HSE06 hybrid DFT gives ScRbO2 (space group I-42d) (at 3 GPa) (remark: doubtful: it includes the strain energy of another functional's geometry) an enthalpy relative to the P63/mmc phase of 71.07 meV/atom.